Calculated properties

Task: estimate the HSEsol result for the (100) surface of Hf2B3 (space group Cmcm) (6.9 Å film).
Answer: calculated band gap 0.0 eV

Q: What does HSE06 give for orthorhombic Zn2Au2Ti (space group Cmcm)?
A: The calculated band gap is 0.0 eV.